Simulation summary

r2SCAN+rVV10 run on SiH₃(NiPr₂) adsorbed on the clean Cu(100) surface, molecular adsorption, coverage 0.99 nm⁻² (remark: at best metastable, as a reacted form is lower in r2SCAN+rVV10) finished: min. d(Si–Cu), adsorbate Si to surface Cu = 2.38 Å, min. d(N–Cu), adsorbate N to surface Cu = 2.36 Å, min. d(H–Cu), adsorbate H to surface Cu = 1.59 Å, largest Δr(Si–H) upon adsorption = 0.231 Å, largest Δr(Si–N) upon adsorption = 0.085 Å, largest Δr(C–N) upon adsorption = 0.035 Å